Computed values

According to r²SCAN, an ultrathin sheet of ordered Hf₀.₅Zr₀.₅SeTe has a vacuum work function of 5.06 eV.

At the PBE0@PBE level, rhombohedral ordered Rb₀.₅Na₀.₅O₄I [R3̄m, #166] shows a calculated min. direct gap of 5.153 eV.

According to GGA-PBE, orthorhombic GeO₆Si₂ [C222, #21] (under uniaxial strain of -1% in the [100] direction) has a cell length a of 5.145 Å, a length of lattice vector b of 9.155 Å, a c of 5.756 Å, a density of 2.753 g/cm3, a mean nearest-neighbour (NN) spacing of 1.646 Å and an average transverse strain of 0.353 %.

At the GGA-PBE level, tetragonal ordered Hf₀.₇₅Ti₀.₂₅O₂ [I4̄2m, #121] shows a reciprocal of the direction-averaged inverse hole effective mass of 1.651 m₀.

At the GGA-PBEsol level, orthorhombic HfO₁₀SiW₂ [Pmm2, #25] (remark: doubtful) shows a N(E) within ~0.4 eV of EF of 0.075 states/eV per atom.

At the SCAN level, orthorhombic NbO₄Ti [Pmma, #51] (under uniaxial strain of -2.25% in the [010] direction) (remark: doubtful: the average over energy may be far from the value at the Fermi level itself, and can even change the other way) shows a N(E) within ~0.4 eV of EF of 0.602 states/eV per atom.

At the PET-OMat-S (machine-learned potential) level, an ultrathin sheet of AlAs₂B shows an average in-plane Young's modulus Y2D of 66.03 N/m.

According to PBE+D3(BJ), Zn2PBr [R3m] (+1% biaxial strain in the (0001) plane) has a strain energy of 1.795 meV per atom and a half-trace of the in-plane stress tensor (compression negative) of 1.313 GPa.

At the PBE+D3(BJ) level, Ta4SnSe10 [R3m] (+2.4% biaxial strain in the (0001) plane, other dimensions held) shows a mean nearest-neighbour (NN) spacing of 2.646 Å, a shortest Se–X distance (X in the first shell) of 2.626 Å and a largest Se–ligand distance in the first coordination shell of 2.715 Å.

According to r²SCAN, hexagonal ordered ScGa₀.₅Al₀.₅O₃ [P6̄m2, #187] (under uniaxial strain of -1.6% in the [0001] direction) has a calculated min. direct gap of 4.136 eV.

At the PET-OMat-S (machine-learned potential) level, hexagonal C₂SiTi [P6₃mc, #186] shows a V/N of 11.9 Å^3/atom.

According to r²SCAN, tetragonal O₇RuSr₃Zr [I4mm, #107] (at a pressure of 4 GPa) has a dilatation ΔV/V of -2.704 %.

According to GGA-PBEsol, AgF [Pm-3m] (+2% biaxial strain in the (001) plane) has a strain energy of 3.131 meV per atom, a half-trace of the in-plane stress tensor (compression negative) of 2.290 GPa and a mean Fermi speed of 1.900 10⁵ m/s.

According to GGA-PBEsol, trigonal Ni₅Pt₃Si₄ [P3m1, #156] (+2.25% biaxial strain in (101̄0), no Poisson relaxation) has a N(E) within ~0.4 eV of EF of 0.431 states/eV per atom, a strain energy of 13.00 meV per atom and a half-trace of the in-plane stress tensor (compression negative) of 7.348 GPa.

At the RPBE level, orthorhombic CaO₄Zn₃ [Pmm2, #25] shows a me* of 0.27 m₀.

According to MACE-MPA-0 (machine-learned potential), rhombohedral As₆Re₄S₃ [R3m, #160] (under uniaxial strain of -1% in the [112̄0] direction) has a V/N of 19.3 Å^3/atom.

At the GGA-PBE level, tetragonal ordered Sn₀.₁₂₅Ge₀.₁₂₅Si₀.₇₅ [P4̄2m, #111] (remark: without LO-TO splitting) shows a highest Γ-point phonon frequency of 457 cm⁻¹.

At the PBE0@PBE level, tetragonal AlGa₂Sb₃ [I4̄m2, #119] shows a calculated min. direct gap of 1.297 eV.

According to GFN1-xTB (tight binding), hexagonal GaP [P6₃mc, #186] (lattice fixed to that of InP) has a Voigt–Reuss–Hill shear modulus of 28.60 GPa, a Young's modulus E in the Hill approximation of 64.74 GPa, a stiffness matrix element C11 of 71.35 GPa, a stiffness matrix element C12 of 11.79 GPa, a stiffness matrix element C13 of 7.17 GPa and a stiffness matrix element C33 of 69.04 GPa. As measured, unstrained GaP (F-43m) has a shear modulus of 56.5 GPa and a Young's modulus of 140 GPa.

At the r²SCAN+rVV10 level, tetragonal ordered Ga₂P₀.₅Sb₀.₅Bi [I4̄2m, #121] (under uniaxial strain of +4.5% in the [001] direction) shows a strain energy of 10.71 meV per atom and an applied uniaxial stress (σ > 0 for tension) of 2.905 GPa.

At the MACE-MPA-0 (machine-learned potential) level, cubic HfKLaO₆Ru [F4̄3m, #216] (remark: without LO-TO splitting) shows a highest Γ-point phonon frequency of 777 cm⁻¹.

At the HSE03 level, tetragonal CdSnTe₂ [P4mm, #99] shows a calculated band gap of 0.00 eV.

According to LDA, hexagonal LiORb [P6₃/mmc, #194] has a formation energy per atom of -1.55 eV per atom.

At the PET-OMat-S (machine-learned potential) level, tetragonal AgIn [P4/mmm, #123] (optimized from a Cmmm geometry) shows an energy relative to the P4/mmm phase of 0.00 meV per atom.